Simulation summary

| Formula | System | Method | Remark | Result |
|---|---|---|---|---|
| HCOOH(ads) → COOH(ads) + H(ads) on acetylacetonate-covered Rh(211) (1.7 ligands/nm²) | 1.78 nm² cell, acac: acetylacetonate | optB88-vdW//rev-vdW-DF2 | not checked against measurements | reaction energy (each species adsorbed separately) -0.86 eV |
| GaF3(01-12) at its fivefold site | ligand transfer F* + Ga(CH3)3 → CH3* + GaF(CH3)2, which hands CH3 to a top Ga atom (originally bonded to 5 F), 2.01 nm² cell | r2SCAN+rVV10 | not checked against measurements | reaction energy (from the separated reactants to the separated products) 0.21 eV; reaction energy (from the separated reactants to the adsorbed products, before desorption) -2.09 eV; desorption energy of the gaseous product 2.30 eV |
| clean alpha-Al2O3 (1-102) | etch step *OH + *OH → *O + H2O(g) (H2O forming from OH and a neighbouring OH; once the site has reacted with 2 HBr), simulation box with 1.22 nm² in-plane area | RPBE//r2SCAN+rVV10 | not checked against measurements; the initial surface may have a lower form | reaction energy (to the separated products) 2.19 eV; reaction energy (to the adsorbed products, before desorption) 1.16 eV |
| formation of MoI3* and HI* from MoI4* and H* on Si-terminated MoSi2(10-11) (hexagonal phase) | - | RPBE//rev-vdW-DF2 | this method puts whole depositions too far uphill; the surface itself rearranges | reaction energy (each species adsorbed separately) 0.81 eV |
| Si(100)-(2×1), with one H on each dimer atom | etch step F2(g) → F (on the site's neighbour Si) + F (on the site's neighbour Si), with the surface's Si-Si and Si-Si parted (the first reaction of F2 near the C-Si back bond of (*Si)2(*SiH)CH; C in place of the reacting Si atom), 1.18 nm² cell | r2SCAN+rVV10 | not checked against measurements | reaction energy (from the separated reactants to the product) -5.70 eV |
| splitting of surface-bound CH3CH(CH3)NCH2 into surface-bound CH3CH(CH3)NCH and one hydrogen adatom on the nickel/silicon-terminated (010) face of NiSi (b the shortest axis, c the longest) | - | rev-vdW-DF2 | not checked against measurements | reaction energy (each species adsorbed separately) 0.22 eV |
| the reaction Al(Me-amd)(CH3)* → Al(CH3)* + Me-amd* on Al/Ru-terminated RuAl(110) | Me-amd: N,N'-dimethylacetamidinate | r2SCAN+rVV10//rev-vdW-DF2 | this method puts whole depositions too far uphill; the slab's lower magnetic state isn't used | reaction energy (each species adsorbed separately) -0.08 eV |
| HCOOH(a) → HCOO(a) + H(a) on the Ru(0001) surface with a preadsorbed chlorine density of 5.9 atoms/nm² | slab area 1.02 × 10⁻¹⁴ cm² per cell | r2SCAN+rVV10//rev-vdW-DF2 | not checked against measurements | reaction energy (each species adsorbed separately) -0.78 eV |
| decomposition of HCN* to CN* + H* on the Al/Co termination of CoAl(110) in the presence of preadsorbed aluminum (14.3 atoms/nm²) | slab area 0.91 × 10⁻¹⁴ cm² per cell | RPBE//rev-vdW-DF2 | not checked against measurements | reaction energy (each species adsorbed separately) -0.45 eV |
| reaction Hf(NH3)CpCl3* → HfCpCl3* + NH3* on Hf/N-terminated HfN(100) | - | optB88-vdW//rev-vdW-DF2 | this method puts whole depositions too far uphill; an adsorbate's ring lies on the surface, and has nearly left its metal | reaction energy (each species adsorbed separately) -0.03 eV |
| the reaction CH3OH* → CH3O* + H* on Si-terminated ZrSi2(021) (axes c < a < b) | - | r2SCAN+rVV10//rev-vdW-DF2 | not checked against measurements | reaction energy (each species adsorbed separately) -1.64 eV |
| clean Ge(001)-2×1 | reaction S (adatom) + Ge (top layer) → S (top layer) + Ge (adatom) (an adatom's exchange into the top layer), 2.56 nm² cell | HSE06-D3(BJ)//r2SCAN+rVV10 | not checked against measurements | reaction energy 0.53 eV; reaction energy (to the product, at the best site found) 0.12 eV |
| the reaction Zr(MeCp)(CH3)* → Zr(MeCp)* + CH3* on Al-terminated D023-ZrAl3(110) | - | rev-vdW-DF2 | this method puts whole depositions too far uphill | reaction energy (each species adsorbed separately) -0.09 eV |
| SiBr3N(CH3)2* dissociation to N(CH3)2* + SiBr3* on Mo5Si3(110)-Si | - | rev-vdW-DF2 | not checked against measurements | reaction energy (each species adsorbed separately) -1.50 eV |
| decomposition of Al(CH3)2Cl* to Al(CH3)2* + Cl* on the Al/Ni termination of NiAl(110) in the presence of preadsorbed aluminum (12.8 atoms/nm²) | slab area 0.94 × 10⁻¹⁴ cm² per cell | rev-vdW-DF2 | this method puts whole depositions too far uphill; an adsorbed state may be short-lived; the surface itself rearranges | reaction energy (each species adsorbed separately) 0.22 eV |
| hydroxylated m-HfO2(-111) (2.3 terminal OH nm⁻², 2.3 bridging OH nm⁻²) | reaction O-H* + O-Hf(OtBu)3* → (O)2Hf(OtBu)2* + tBuOH (later ligand exchange; following O-H* + Hf(OtBu)4 → O-Hf(OtBu)3* + tBuOH; the grafted Hf is bonded to two O of the surface), slab model with a 1.31 nm² lateral cell | r2SCAN+rVV10 | not checked against measurements | reaction energy (to the separated products, at the best site found) 1.92 eV |
| surface step NH3* + F* → NH2* + HF* on the (111) face of platinum | - | optB88-vdW//rev-vdW-DF2 | not checked against measurements | reaction energy (each species adsorbed separately) 0.12 eV |
| elementary step SiH2I2* → SiHI2* + H* on the Si termination of CoSi2(111) at 9.0 nm⁻² Cl precoverage | slab area 1.12 × 10⁻¹⁴ cm² per cell | r2SCAN+rVV10//rev-vdW-DF2 | not checked against measurements; the surface itself rearranges; may include a further rebuilding of the surface | reaction energy (each species adsorbed separately) 0.71 eV |
| Ni(CO)4* → Ni(CO)3* + CO* reaction on nickel-terminated δ-Ni2Si(100) (axes b < a < c) | - | optB88-vdW//rev-vdW-DF2 | this method puts whole depositions too far uphill | reaction energy (each species adsorbed separately) -1.71 eV |
| the reaction cyclo[CCCH2CH2CCCH2CH2]* + O* → cyclo[CCCH2CH2CCCH2CH]* + OH* on Ir(100) | - | RPBE//rev-vdW-DF2 | not checked against measurements | reaction energy (each species adsorbed separately) -0.16 eV |
| β-Si3N4(0001) with surface densities of 6.0 NH2/nm² and 6.0 NH/nm² | etch step (*N)2SiF2 + HF(g) → (*N)SiF3 + *NH (HF breaking the Si-N back bond; once the site has reacted with 1 HF; the site also has a dative bond to *NH2), periodic surface cell, 1.50 nm² in area | rev-vdW-DF2//r2SCAN+rVV10 | not checked against measurements; other bonds change too | reaction energy (from the separated reactants to the product, at the best site found) -1.46 eV |
| the reaction AlH(CH3)2* → AlH(CH3)* + CH3* on Al/Ir-terminated IrAl(110) precovered with 7.8 CH3 per nm² | 1.02 nm² cell | rev-vdW-DF2 | this method puts whole depositions too far uphill; an adsorbed state may be short-lived; the surface itself rearranges; the layer rearranges into a higher form than its reference, and a lower one may exist | reaction energy (each species adsorbed separately) 0.34 eV |
| low-quartz SiO2 (0001) surface covered with geminal silanols at 9.7 OH groups per nm² | etch step (*O)SiF3 + CH3F(g) → *OCH3 + SiF4(g) (CH3F breaking the last Si-O back bond; once the site has reacted with 1 HF), simulation box with 1.44 nm² in-plane area | RPBE//r2SCAN+rVV10 | not checked against measurements; other bonds change too | reaction energy (from the separated reactants to the separated products) -0.05 eV; reaction energy (from the separated reactants to the adsorbed products, before desorption) 0.04 eV |
| reaction Sc(Me-amd)Cp2* → Sc(cyclo[CCHCHCHCH])(Me-amd)(Cp)* + H* on Sc/Si-terminated ScSi(010) (axes c < a < b) | Me-amd: N,N'-dimethylacetamidinate | r2SCAN+rVV10//rev-vdW-DF2 | this method puts whole depositions too far uphill; an adsorbate's ring lies on the surface, and has nearly left its metal | reaction energy (each species adsorbed separately) -0.31 eV |